First-principles data

## Ru(0001) with one fcc-bound H atom per top-layer Ru atom, Cl atom (bonded to Ga; one of 3 alike) of intact adsorbed GaCl3, adsorbate coverage of 0.99 per nm²
r2SCAN+rVV10 results
Cl–Ga bond length: 2.17 Å
height above the topmost non-hydrogen atom of the adsorbate-free surface: 3.5 Å